Computed values

P at the Σ3 (111)[1-10] symmetric tilt grain boundary in bcc Mo, one solute atom per 0.69 nm² by PBEsol (remark: the same calculation in r2SCAN missed its lab check) → min E_seg vs. substitutional solute in bulk Mo (E_seg < 0: segregation favored) -1.58 eV